Simulation summary

With DFT-LDA, we obtain for TiNbSi2 (space group Pmmm) (-3% uniaxial strain along [010]) a distance from niobium to the furthest atom in its first coordination sphere of 2.875 Å and an average Poisson strain of 1.270 %.

Calculations on niobium oxide (Nb2O5) (space group Pbam, orthorhombic) ((010) in-plane biaxial strain of -0.75%) with DFT (PBE) yield a distance from niobium to the furthest atom in its first coordination sphere of 2.108 Å.

With DFT (PBE), we obtain for ScGe2NbO6 (space group Amm2) (-1% biaxial strain in the (001) plane) a distance from niobium to the furthest atom in its first coordination sphere of 2.004 Å and a relative change in the (001) interplanar spacing of 1.162 %.

With PBE+D3(BJ), we obtain for niobium tungsten selenide (NbW3Se8) (space group Pmm2, orthorhombic) (+1.2% [100] uniaxial strain) a distance from niobium to the furthest atom in its first coordination sphere of 2.581 Å and an average Poisson strain of -0.207 %.

With r2SCAN meta-GGA, we obtain for HfNb3O8 (space group Immm) (-1.6% biaxial strain in the (001) plane) a distance from niobium to the furthest atom in its first coordination sphere of 2.141 Å and a relative change in the (001) interplanar spacing of 0.662 %.

With r2SCAN meta-GGA, we obtain for Ta3NbRu4 intermetallic (space group Pmmm, orthorhombic) (under an applied pressure of 3 GPa) a distance from niobium to the furthest atom in its first coordination sphere of 3.387 Å and a volume change of -1.141 %.

With r2SCAN meta-GGA, we obtain for tantalum niobium carbide (Ta3NbC4) (space group C2/m, monoclinic) (-0.5% [001] uniaxial strain) a distance from niobium to the furthest atom in its first coordination sphere of 2.250 Å and an average Poisson strain of 0.124 %.

Calculations on NbW6 (space group C2/m) (+2% biaxial strain in the (001) plane) with DFT (PBE) yield a distance from niobium to the furthest atom in its first coordination sphere of 2.843 Å and a relative change in the (001) interplanar spacing of -1.580 %.

With DFT (PBEsol), we obtain for calcium tantalum niobium oxide (CaTaNb2O6) (space group Amm2, orthorhombic) ((100) in-plane biaxial strain of -4.5%) a distance from niobium to the furthest atom in its first coordination sphere of 2.128 Å and a relative change in the (100) interplanar spacing of 3.595 %.

Calculations on tantalum niobium carbide (TaNb3C4) (space group Pmm2, orthorhombic) ((100) in-plane biaxial strain of +3.6%) with DFT (PBEsol) yield a distance from niobium to the furthest atom in its first coordination sphere of 2.403 Å and a relative change in the (100) interplanar spacing of -2.017 %.

Calculations on tantalum niobium antimonide (TaNbSb2) (space group Imm2, orthorhombic) ((100) in-plane biaxial strain of -0.8%) with DFT (PBEsol) yield a distance from niobium to the furthest atom in its first coordination sphere of 2.779 Å and a relative change in the (100) interplanar spacing of 1.019 %.

With DFT (PBEsol), we obtain for TaNbAsP (space group Imm2) (-2.4% biaxial strain in the (100) plane) a distance from niobium to the furthest atom in its first coordination sphere of 2.567 Å and a relative change in the (100) interplanar spacing of 2.189 %.

With DFT (PBE), we obtain for Nb2AsP (space group Cm, monoclinic) (-2% [100] uniaxial strain) a distance from niobium to the furthest atom in its first coordination sphere of 2.646 Å and an average Poisson strain of 0.555 %.

Calculations on Nb4AsP3 (space group C2, monoclinic) ((001) in-plane biaxial strain of -2%) with DFT-LDA yield a distance from niobium to the furthest atom in its first coordination sphere of 2.557 Å and a relative change in the (001) interplanar spacing of 0.851 %.

With DFT (PBEsol), we obtain for TaNbSb2O10 (space group Pm) (-2.4% biaxial strain in the (001) plane) a distance from niobium to the furthest atom in its first coordination sphere of 2.153 Å and a relative change in the (001) interplanar spacing of 0.981 %.

Calculations on Ta3Nb3Ga2 (space group Pmm2) (-1% uniaxial strain along [100]) with DFT (PBEsol) yield a distance from niobium to the furthest atom in its first coordination sphere of 3.177 Å and an average Poisson strain of 0.304 %.

Calculations on NbWO4 (space group Cmmm) (+3% biaxial strain in the (001) plane) with DFT (PBE) yield a distance from niobium to the furthest atom in its first coordination sphere of 2.117 Å and a relative change in the (001) interplanar spacing of -1.859 %.

With DFT (PBEsol), we obtain for YNbO4 (space group P21/c) (-1% biaxial strain in the (100) plane) a distance from niobium to the furthest atom in its first coordination sphere of 2.025 Å and a relative change in the (100) interplanar spacing of 0.870 %.

Calculations on niobium molybdenum sulfide (NbMo3S8) (space group Imm2, orthorhombic) with PBE+D3(BJ) yield a distance from niobium to the furthest atom in its first coordination sphere of 2.445 Å.

With DFT (PBEsol), we obtain for vanadium niobium oxide (VNbO4) (space group Cmmm, orthorhombic) ((001) in-plane biaxial strain of -0.5%) a distance from niobium to the furthest atom in its first coordination sphere of 1.998 Å and a relative change in the (001) interplanar spacing of 0.444 %.

With DFT (PBEsol), we obtain for tantalum niobium oxide (TaNbO5) (space group Pm, monoclinic) ((001) in-plane biaxial strain of +0.75%) a distance from niobium to the furthest atom in its first coordination sphere of 2.228 Å and a relative change in the (001) interplanar spacing of -0.485 %.

With PBE+D3(BJ), we obtain for bismuth niobium selenide (BiNbSe4) (space group P2/m, monoclinic) ((100) in-plane biaxial strain of +4.5%) a distance from niobium to the furthest atom in its first coordination sphere of 2.658 Å and a relative change in the (100) interplanar spacing of -3.129 %.

Calculations on niobium vanadium nitride (Nb3V2N5) (space group Amm2, orthorhombic) ((100) in-plane biaxial strain of -1%) with DFT (PBEsol) yield a distance from niobium to the furthest atom in its first coordination sphere of 2.177 Å and a relative change in the (100) interplanar spacing of 0.345 %.

Calculations on NbW3 intermetallic (space group Cmmm, orthorhombic) ((001) in-plane biaxial strain of +3%) with DFT (PBEsol) yield a distance from niobium to the furthest atom in its first coordination sphere of 2.831 Å and a relative change in the (001) interplanar spacing of -2.604 %.